Formula & Space group & System & Method & Calculated band gap [eV] \\
\hline
scandium aluminum telluride Sc$_{5}$AlTe$_{4}$ & I4/m & 0.5 GPa & HSE06 & 0.00 \\